Q: What does CCSD(T)//ωB97X-D3(BJ) give for the gas-phase dissociative electron attachment e⁻ + VCl3(NCO) → VCl3 + NCO⁻ (remark: not checked against measurements; some of this molecule's thresholds have a large triples correction)?
A: The 0 K thermochemical limit for the reaction is -0.14 eV.

Task: estimate the DFT (r2SCAN) result for an O atom (bonded to 1 In and 2 Ga; 3.77 Å from the defect) at an O vacancy holding two H (charge 0; as two H on metals; the missing O was bonded to 2 Ga and 1 Zn; nearest metals Zn at 1.7 Å, Ga at 1.9 Å, Ga at 2.1 Å, Ga at 3.1 Å and Zn at 3.3 Å) in amorphous In-Ga-Zn-O (In:Ga:Zn = 1:2:1) (remark: such values missed their lab check; a learned potential made the glass).
Answer: ¹⁷O quadrupole coupling constant (C_Q) 5.17 MHz and electric field gradient asymmetry parameter 0.82